Computed values

At the harmonic transition-state theory on RPBE//rev-vdW-DF2 level, the reaction Mo(CH2CHCH2)Cp(CO)2* → Mo(CH2CHCH2)Cp(CO)* + CO* on Mo(110) precovered with 9.1 CO per nm² (lateral cell area: 1.75 nm²) (remark: may be too fast, as any rise to the separated fragments isn't counted; the reactant is unbound in this method, so this means little) shows a 200 °C forward rate constant, log10(k/s⁻¹) of -4.8, a 300 °C forward rate constant, log10(k/s⁻¹) of -1.5 and a 400 °C forward rate constant, log10(k/s⁻¹) of 0.8.
According to PBEsol + Landauer transport, tungsten substituting for Al at the Σ11 (113)[1-10] symmetric tilt grain boundary in L1₂ Al3Sc (0.9 solute atoms/nm²) (remark: the same calculation in r2SCAN missed its lab check on pure metals' clean boundaries; may not be converged) has an additional specific resistance due to the solute of -0.050 fΩ m², an areal resistance of 1.66 fΩ m², an average electron reflection coefficient of 48.9 % and a Landauer conductance per unit area of 0.2937 ×10¹⁵ S/m².
According to r²SCAN+rVV10, a free-standing (101) slab of tetragonal (P42/nmc) HfO2 with 6 cation layers (indices based on a 3.6 × 3.6 × 5.2 Å cell, 2 H2O uptake on each face, 2 Al on the Hf sublattice with 1 O vacancy per 45 Å² cell, dopants in the innermost layers) (remark: not checked against measurements; sensitive to the arrangement of H; the k-mesh can miss a band edge) has an ionization energy of the face with the higher pre-doping vacuum level of 6.04 eV, an ionization energy of the face with the lower pre-doping vacuum level of 6.94 eV, an electron affinity of the surface that had the higher vacuum level before doping of 2.23 eV, a χ at the face whose vacuum level was lower before doping of 3.12 eV and a calculated band-gap energy (counting any surface states) of 3.81 eV.
According to DD-PBE0 + transition-state theory with r²SCAN prefactors, an interstitial H2 molecule in a-GaZnO with Ga:Zn = 2:1 (averaged over sites neighbouring voids) (remark: a learned potential made the glass; not checked against measurements) has a common logarithm of the H2 → M–H + hydroxyl hop rate per second over the lowest barrier, q = 0, 100 °C of 1.7.
At the RPBE level, GB diffusion of As in the Σ5 (310)[001] symmetric tilt GB of fcc Rh (remark: the same calculation in r2SCAN missed its lab check) shows a ΔE_seg (reference: most stable solute site in bulk Rh, negative = segregation favored) of -0.96 eV.
At the rev-vdW-DF2 level, the band of the C-H stretch of CH3 bonded to N (mixed with the antisymmetric C-H stretch of CH3 bonded to N; the higher in wavenumber of 2 such; 3 modes per cell) at the reacting site after the step Ti(NMe2)4 → Ti(NMe2)3* + NMe2* on bare Ir(111) (1.0 nm² cell) (remark: such values missed their lab check in r2SCAN+rVV10; the product may have lower forms) shows an intensity-weighted band centre (harmonic) of 2909 cm⁻¹.
At the ωB97X-D3(BJ) level, an intermediate of the gas-phase reaction Si(OCH3)3(CH2CH2CH3) + cyclo[NHSiH2NHSiH2] → Si(OCH3)2(CH2CH2CH3)(NHSiH2NHSiH2OCH3) (singlet, with both the old and the new bonds; second reactant: a molecular model of a silazane ring of two Si; surface modeled: silicon nitride) shows an interatomic distance R(Si-O) for the bond cleaved during the reaction of 1.83 Å, a MBO(Si–O) for the bond broken during the reaction of 0.66, an interatomic distance R(Si-N) for the bond cleaved during the reaction of 1.99 Å, a MBO(Si–N) for the bond broken during the reaction of 0.64, a d(Si–N) for the bond formed by the reaction of 1.93 Å and a Mayer bond order of the Si–N bond formed in the reaction of 0.76.
According to PBE0-D3(BJ) on r²SCAN+rVV10 geometries, the reaction In-O + NH3 → In-NH2 + H-O of one molecule with one In-O bond in InGaZnO4 in non-crystalline form (at one representative 2.14 Å In–O bond, attacked In coordinated by 6 O, leaving O by 1 Ga and 2 In at 120° and 131° to that bond) (remark: the same calculation in r2SCAN+rVV10 missed its lab check on reaction energies; a learned potential made the glass; other bonds change too; the search is unsure in glasses with a metal) has a net reaction energy E_rxn (reference: molecule in vacuum and empty glass matrix, negative values favorable) of 1.31 eV.